First-principles data

Q: What does PBEsol+U+V give for CuCr<sub>2</sub>O<sub>7</sub> (space group C2) (element: Cu)?
A: The mean linear-response U is 10.37 eV, the average metal–ligand intersite Hubbard V from linear response is 1.48 eV and the d character of the VBM (PBEsol+U+V) is 3 %.